We ran r2SCAN+rVV10//rev-vdW-DF2 on H abstraction from Si2H6* forming SiH3SiH2* and H* on Ru(0001) functionalized with 1.9 acac per nm² (1.59 nm² cell, acac: acetylacetonate) (remark: the same calculation in rev-vdW-DF2 missed its lab check on clean surfaces' barriers; an adsorbate has partly split; it may split as it lands) and found that its activation energy (E_a) relative to the adsorbed reactant state is 0.02 eV.

When hydrogen interstitial defect in amorphous In-Ga-Zn oxide of metal composition In:Ga:Zn = 1:1:2 (mean over samples) is calculated with r2SCAN meta-GGA (remark: a learned potential made the glass; not checked against measurements; the RPA puts such levels lower in energy; some of its traps are shallow in r2SCAN, and may ionise in a larger cell), the E_c − E(+1/-1), lowest-energy site for each charge state is -0.68 eV.

We ran r2SCAN+rVV10 on wurtzite Al0.67Sc0.33N doped with 8.33% Ga on the cation sites ((0001) film at -1% biaxial strain, one quasi-random Al28Sc16Ga4N48 cell, lowest unconstrained path found for polarization reversal in 48 formula units) (remark: not checked against measurements) and found that its switching barrier E_b is 73.3 meV per formula unit.

We ran rev-vdW-DF2//r2SCAN+rVV10 on the reaction N-H* + SiH2(NHtBu)2 → N-SiH2(NHtBu)* + tBuNH2 (first ligand exchange) on β-Si3N4(0001) with 6.0 NH2 and 6.0 NH per nm² (1.50 nm² cell) (remark: not checked against measurements) and found that its adsorption energy before reaction (negative if bound) is -0.59 eV, its energy of the separated products relative to the separated reactants is -0.40 eV, its ΔE_rxn from the separated reactants to the adsorbed products, prior to desorption is -0.87 eV and its desorption energy of the gaseous product is 0.48 eV.

We ran transition-state theory on ωB97M-V//r2SCAN+rVV10 on the reaction [C6H6N]* + Ru(EtCp)2 → EtCp* + [C6H6N]Ru(EtCp)* (Ru(EtCp)2 = bis(ethylcyclopentadienyl)ruthenium) at a full inhibitor layer of aniline (bound by aniline + OH* → C6H6N* + H2O; 2.3 per nm²) on hydroxylated monoclinic ZrO2(-111) facet bearing 4.5 bridging OH groups per square nanometer (1.33 nm² cell, gas at 10 Pa) (remark: not checked against measurements; from a constrained structure, not a true saddle; the product can fall back, so it assumes a further step that takes 1 s; with estimated vibrations) and found that its log10(r_net / s⁻¹) per site at 150 °C, competing reactions neglected is -26.3, its log10(r_net / s⁻¹) per site at 250 °C, competing reactions neglected is -24.1 and its log10(r_net / s⁻¹) per site at 350 °C, competing reactions neglected is -22.7.

When CsCl-type LiAg (Pm-3m) (averaged over orientations, single crystal with fully diffuse surfaces) is calculated with r2SCAN + a Boltzmann size-effect model (remark: not checked against measurements; its bulk resistivity comes from a calculation that missed its lab check), the electrical resistivity at T = 295 K for a square cross-section interconnect line with 5 nm width is 27.4 μΩ-cm, the electrical resistivity at T = 295 K for a square cross-section interconnect line with 10 nm width is 17.5 μΩ-cm, the electrical resistivity at T = 295 K for a square cross-section interconnect line with 20 nm width is 12.4 μΩ-cm and the electrical resistivity at T = 295 K for a square cross-section interconnect line with 50 nm width is 9.38 μΩ-cm.

We ran transition-state theory on optB88-vdW//r2SCAN+rVV10 on the reaction Hf(NMe2)4 → Hf(NMe2)3* + NMe2* (Hf(NMe2)4 = tetrakis(dimethylamido)hafnium) at a full inhibitor layer of methanesulfonic acid (bound by MeSO3H → CH3SO3* + ½ H2; 6.1 per nm²) on W(110) (clean surface) (1.48 nm² cell, gas at 10 Pa) (remark: not checked against measurements; an inhibitor lifts off the surface, over an unknown barrier; from a constrained structure, not a true saddle; includes a rearrangement of the surface; the inhibitors move aside, over an unknown barrier; with estimated vibrations) and found that its log10 of the forward rate constant from the adsorbed state (s⁻¹) at 250 °C is -29.7.

When an N atom (in N2; bonded to N, and to Mo of the surface) of reacted N2O (split into N2 (on Mo) and O (on Mo)) on Mo(110) surface with a 1/2 ML (2×1) oxygen overlayer in threefold sites (coverage 0.89 per nm²) is calculated with r2SCAN on r2SCAN+rVV10 geometries (remark: other products may be lower), the ground-state partial charge on N from Bader analysis is -0.52 e, the net Bader charge of the core-ionized nitrogen atom, core-hole charge included is -0.86 e and the number of electrons gained by the adsorbate on core-hole formation from Bader analysis, which overestimates the charge transfer is 0.95.

When a freestanding (110)-oriented tetragonal HfO2 (P42/nmc) thin film with a thickness of 6 cation layers (indexed on a 3.6 × 3.6 × 5.2 Å cell, with 1 × (O replaced by 2 F) on each face per 26 Å² cell) is calculated with r2SCAN+rVV10 (remark: not checked against measurements; it may have no barrier to the lower form; only metastable), the surface stress σ_s parallel to the 5.04 Å side of the cell (+ tensile, − compressive) is 0.79 N/m, the surface stress in the in-plane direction orthogonal to the 5.04 Å edge of the surface cell (positive values tensile) is 2.57 N/m and the absolute value of the shear surface stress τ_xy with x parallel to the 5.04 Å lattice vector is 0.19 N/m.

We ran HISS on O_i in low-density a-InGaZnO4 (ρ = 5.53 g/cm³) (at a site where it rests at charge 0 as a peroxide ion, with O bonded to Zn at 2.06 Å, Ga at 2.23 Å, In at 2.43 Å, and O bonded to Zn at 2.03 Å, In at 2.19 Å) (remark: a learned potential made the glass; not checked against measurements, and a related check on crystals missed; a single hole may be bound too weakly; one site in one model) and found that its effective Hubbard correlation energy U of the defect is 0.50 eV.

When an O atom (neighbours Ga at 1.86 Å (which has 4 O), Zn at 2.11 Å (4 O), Zn at 2.13 Å (4 O), In at 2.19 Å (5 O); 2.4 Å from the defect) at an O vacancy holding one H (charge +1; as H on metal; the missing O was bonded to 2 In, 1 Ga and 1 Zn; nearest metals In at 2.1 Å, In at 2.3 Å, Ga at 2.3 Å, Zn at 3.0 Å and Zn at 3.4 Å) in amorphous indium gallium zinc oxide with an atomic ratio of In:Ga:Zn = 2:1:3 is calculated with r2SCAN meta-GGA (remark: such values missed their lab check; a learned potential made the glass), the oxygen-17 quadrupolar coupling C_Q is -1.93 MHz and the quadrupole asymmetry parameter η is 0.48.

We ran r2SCAN-D4/SMD//B3LYP-D4 on the reaction in which HCl cleaves the Zr–N bond of Zr(OH)3-NH2, a model fragment of an oxidised zirconium nitride surface, in an aqueous medium (3 further explicit waters, etchant at 1 mol/L, its parts already together, a path on which the metal first binds the new group) (remark: this method missed its lab check; the metal has fewer neighbors than in many solids, so may react far more easily than its film; the metal may hold too few waters; ωB97M-V's barriers on metals are below measured ones) and found that its Δ‡G at 25 °C (greatest increase from the reactants or any preceding local minimum) is 53.7 kJ mol⁻¹ and its log10 k (Eyring, per bond, k in s⁻¹, 25 °C, 1 M preassociated etchant) is 3.4.

When a Zn atom (bonded to 5 O; 3.84 Å from the defect) at interstitial H (charge -1; as H on metal; nearest metals Zn at 1.7 Å, Zn at 1.7 Å, Zn at 2.5 Å, Zn at 2.7 Å and Zn at 2.8 Å) in amorphous oxide of In and Zn in the atomic ratio 1:3 is calculated with r2SCAN meta-GGA (remark: such values missed their lab check; a learned potential made the glass; usually not the lowest form at this charge), the ⁶⁷Zn quadrupole coupling C_Q (eQV_zz/h) is 18.1 MHz and the quadrupole asymmetry parameter η is 0.76.

We ran scalar-relativistic PBE0 on an isolated W⁰–W⁰ atom pair (lowest electronic state found, classical scattering by the repulsive part of the potential, by centre-of-mass energy) (remark: not checked against measurements) and found that its momentum-transfer cross section at 100 eV is 4.92 Å², its momentum-transfer cross section at 300 eV is 3.43 Å², its momentum-transfer cross section at 1000 eV is 2.11 Å² and its momentum-transfer cross section at 3000 eV is 1.26 Å².

We ran scalar-relativistic r2SCAN on an isolated pair of neutral Be and Tc atoms (lowest electronic state found, relative to the separate atoms) (remark: not checked against measurements; r2SCAN's free Tc atom has a configuration that isn't the lowest in CCSD(T)) and found that its energy relative to the separated atoms at R = 1.3 Å is 6.415 eV, its energy relative to the separated atoms at R = 1.4 Å is 3.503 eV, its energy relative to the separated atoms at R = 1.5 Å is 1.512 eV, its energy relative to the separated atoms at R = 1.6 Å is 0.180 eV, its energy relative to the separated atoms at R = 1.8 Å is -1.144 eV and its energy relative to the separated atoms at R = 2 Å is -1.429 eV.

When a F–Ge defect pair (F_O–Ge_Al) in sapphire (Al2O3) (charge 0) is calculated with r2SCAN meta-GGA, the Al Bader charge (one atom, 2.3 Å from the defect center) is 2.52 e, the Al Bader charge (one atom, 2.4 Å from the defect center) is 2.52 e, the O Bader charge (one atom, 2.4 Å from the defect center) is -1.63 e, the O Bader charge (one atom, 2.5 Å from the defect center) is -1.63 e, the Bader charge of one O atom 2.6 Å from the defect center (lower value of the 2 types at that distance) is -1.68 e and the q_Bader(O) at 2.6 Å from the defect centre (mean of 2 atoms, higher-valued of 2 distinct sets there) is -1.60 e.